DFT results

| Crystal | Functional | Remark | lg(k′/s⁻¹) at 200 °C and 100 Pa coreactant partial pressure, pseudo-first-order | lg(k′/s⁻¹) at 300 °C and 100 Pa coreactant partial pressure, pseudo-first-order | lg(k′/s⁻¹) at 400 °C and 100 Pa coreactant partial pressure, pseudo-first-order |
|---|---|---|---|---|---|
| gas-phase reaction SnCl4 + NH3 → SnCl3(NH2) + HCl | transition-state theory on PBE0-D3(BJ) | not checked against measurements; the saddle lies below the separated products; the barrier from the reactants' complex may be much higher | -2.6 | -1.6 | -0.9 |
| the gas-phase reaction Bi(OMe)3 + H2O → Bi(OH)(OMe)2 + MeOH | transition-state theory on r²SCAN-D4//PBE0-D3(BJ) | not checked against measurements; the barrier from the reactants' complex may be much higher | 2.1 | 2.1 | 2.1 |